Task: estimate the r²SCAN result for Sc2RhAl3 (P6_3/mmc, #194).
Answer: density ρ 4.42 g/cm³, E_hull (compound itself excluded from the hull) -30 meV atom⁻¹, atomisation energy per atom 4.86 eV atom⁻¹ and DOS at the Fermi level 0.32 per eV per atom

Task: estimate the r2SCAN+rVV10 result for hafnium oxysulfide (P6_3mc, #186).
Answer: density ρ 8.05 g/cm³, E_hull (compound itself excluded from the hull) 130 meV atom⁻¹ and atomisation energy per atom 6.93 eV atom⁻¹

Q: What does r2SCAN+D4 give for molybdenum(II) chloride (C2/m, #12)?
A: The density ρ is 4.06 g/cm³.
In the lab, MoCl2 (Cmce) shows a density of 3.714 g/cm³ (298 K).

Q: What does PBE give for Fe2P-type Pt2Ge (P-62m, #189) (spin-unpolarized)?
A: The density ρ is 16.16 g/cm³, the atomisation energy per atom is 5.28 eV atom⁻¹ and the DOS at the Fermi level is 0.21 per eV per atom.

Q: What does PBE give for LiLuO2 (R-3m, #166)?
A: The density ρ is 6.13 g/cm³, the E_hull (compound itself excluded from the hull) is 102 meV atom⁻¹ and the atomisation energy per atom is 5.82 eV atom⁻¹.

Task: estimate the r2SCAN+U result for SrCo2TeO6 (R3, #146).
Answer: density ρ 5.94 g/cm³ and E_hull (compound itself excluded from the hull) 69 meV atom⁻¹

Task: estimate the r²SCAN result for Th3Mn2Co3Al (Amm2, #38).
Answer: density ρ 9.89 g/cm³, atomisation energy per atom 4.90 eV atom⁻¹ and DOS at the Fermi level 0.64 per eV per atom

Q: What does r2SCAN+rVV10 give for Li3RhSi (R-3m, #166)?
A: The density ρ is 3.58 g/cm³, the atomisation energy per atom is 3.55 eV atom⁻¹ and the DOS at the Fermi level is 0.31 per eV per atom.

Q: What does r²SCAN give for cobalt arsenic sulfide (Pca2_1, #29)?
A: The density ρ is 6.41 g/cm³, the E_hull (compound itself excluded from the hull) is 6 meV atom⁻¹ and the atomisation energy per atom is 3.99 eV atom⁻¹.
Experiment gives it a density of 6.3 g/cm³ (cobaltite).

Task: estimate the vdW-DF-cx result for PZT 50/50 (R3m, #160).
Answer: density ρ 8.08 g/cm³ and E_hull (compound itself excluded from the hull) 16 meV atom⁻¹

Q: What does PBE give for Ag2HgSnS4 (I-4, #82)?
A: The density ρ is 5.41 g/cm³, the E_hull (compound itself excluded from the hull) is -17 meV atom⁻¹, the atomisation energy per atom is 2.82 eV atom⁻¹ and the DOS at the Fermi level is 0.003 per eV per atom.
Experiment gives Ag2HgSnS4 (orthorhombic) a density of 5.774 g/cm³ (calculated from lattice parameters, X-ray).

Task: estimate the r²SCAN result for beryllia (P4_2/mnm, #136).
Answer: density ρ 2.92 g/cm³ and atomisation energy per atom 6.28 eV atom⁻¹
When BeO (P42/mnm) is measured, the density is 2.69 g/cm³ (beta, tetragonal). When BeO (P63mc) is measured, the cohesive energy is 282.8 kcal/mol.

Q: What does r²SCAN give for ordered K0.75Li1.25In (I222, #23)?
A: The density ρ is 2.94 g/cm³, the E_hull (compound itself excluded from the hull) is 76 meV atom⁻¹, the atomisation energy per atom is 1.88 eV atom⁻¹ and the DOS at the Fermi level is 0.02 per eV per atom.

Task: estimate the r²SCAN result for CsFe(SO4)2 (P-3, #147).
Answer: density ρ 3.43 g/cm³, E_hull (compound itself excluded from the hull) -42 meV atom⁻¹ and atomisation energy per atom 4.54 eV atom⁻¹

Q: What does r2SCAN+U give for K2Cu3Mn3O12 (P2, #3)?
A: The density ρ is 3.78 g/cm³ and the E_hull (compound itself excluded from the hull) is 37 meV atom⁻¹.

Q: What does r²SCAN give for Li5CBr (P-6m2)?
A: The density ρ is 2.16 g/cm³, the E_hull (compound itself excluded from the hull) is 278 meV atom⁻¹ and the atomisation energy per atom is 2.66 eV atom⁻¹.

Task: estimate the r²SCAN result for arsenic (Pmmn, #59).
Answer: density ρ 5.21 g/cm³, E_hull (compound itself excluded from the hull) 55 meV atom⁻¹, atomisation energy per atom 2.82 eV atom⁻¹ and DOS at the Fermi level 0.12 per eV per atom
In the lab, As (R-3m) shows a cohesive energy of 302.5 kJ/mol. In the lab, As (metallic, trigonal, R-3m) shows a density of 5.727 g/cm³.

Task: estimate the r²SCAN result for SrCr2Se4 (Imma, #74).
Answer: density ρ 5.02 g/cm³, E_hull (compound itself excluded from the hull) 86 meV atom⁻¹ and atomisation energy per atom 3.89 eV atom⁻¹

Q: What does r2SCAN+rVV10 give for La6PdI10 (P-3m1)?
A: The density ρ is 5.53 g/cm³, the E_hull (compound itself excluded from the hull) is 14 meV atom⁻¹, the atomisation energy per atom is 4.15 eV atom⁻¹ and the DOS at the Fermi level is 0.17 per eV per atom.

Task: estimate the r²SCAN result for CeRu2B2 (Fddd, #70).
Answer: density ρ 8.25 g/cm³, E_hull (compound itself excluded from the hull) -26 meV atom⁻¹, atomisation energy per atom 6.39 eV atom⁻¹ and DOS at the Fermi level 0.97 per eV per atom

Task: estimate the PBE result for Ba2LaSc3O8 (P4mm, #99).
Answer: density ρ 5.26 g/cm³ and atomisation energy per atom 6.44 eV atom⁻¹

Task: estimate the r2SCAN+rVV10 result for Mn4CrS5 (Cmc2_1, #36).
Answer: density ρ 3.45 g/cm³, E_hull (compound itself excluded from the hull) 79 meV atom⁻¹ and atomisation energy per atom 4.29 eV atom⁻¹

Task: estimate the r²SCAN result for Zr3Ti2Ga3 (P63/mcm).
Answer: density ρ 6.43 g/cm³, E_hull (compound itself excluded from the hull) -8 meV atom⁻¹, atomisation energy per atom 4.96 eV atom⁻¹ and DOS at the Fermi level 0.62 per eV per atom

Q: What does PBE give for Ni2AlSi3 (Pn-3m, #224)?
A: The density ρ is 4.65 g/cm³, the E_hull (compound itself excluded from the hull) is -43 meV atom⁻¹, the atomisation energy per atom is 4.89 eV atom⁻¹ and the DOS at the Fermi level is 0.27 per eV per atom.